{"compound": "Cd5Hg2Se2Te5", "space_group": "#160", "method": "Stillinger-Weber (force field)", "lowest optical phonon at the zone centre (negative if imaginary) [cm⁻¹]": 20.39}
{"compound": "C2H6N10S2", "space_group": "#2", "method": "optB86b-vdW", "hole mass (harmonic mean over directions) [m_e]": 1.584}
{"compound": "calcium molybdenum oxide", "space_group": "#88", "system": "P = 16 GPa", "method": "SCAN", "electron effective mass [m_e]": 3.43}
{"compound": "SnTi3C2Se2", "space_group": "#156", "system": "P = 2 GPa", "method": "r2SCAN", "lattice constant a [Å]": 3.301, "lattice constant c [Å]": 12.93, "density [g/cm³]": 6.047, "mean distance to the nearest neighbour [Å]": 2.310, "shortest distance from Sn to its first shell of neighbours [Å]": 2.487, "longest distance from Sn to its first shell of neighbours [Å]": 2.487}
{"compound": "Pb2Sn3HgTe6", "space_group": "#12", "system": "-0.8% uniaxial strain parallel to [010]", "method": "r2SCAN", "volume [Å³/atom]": 32.5}
{"compound": "MnCu3Te4", "space_group": "P-43m", "method": "r2SCAN", "remark": "doubtful", "elastic Debye temperature [K]": 175.0}
{"compound": "MgFeCl6", "space_group": "#148", "method": "optPBE-vdW", "magnetic moment [μB/atom]": 0.50}
{"compound": "NbCrPt6", "space_group": "#187", "method": "r2SCAN", "remark": "doubtful: two programs disagree under PBEsol", "formation energy [eV/atom]": -0.49}
{"compound": "Co4PtPd2Ni3", "space_group": "#99", "method": "HSE06", "remark": "doubtful: the run may have ended in a false, metastable or unconverged electronic or spin state", "magnetic moment [μB/atom]": 1.11}
{"compound": "K3TeO3F3", "space_group": "R3", "method": "r2SCAN", "volume [Å³/atom]": 17.1}
{"compound": "V6MoMn", "space_group": "#65", "method": "r2SCAN+rVV10", "density of states within about 0.2 eV of the Fermi level [states/eV per atom]": 1.077}
{"compound": "GaScN2", "space_group": "#164", "method": "HSE06+D3", "calculated band gap [eV]": 3.19}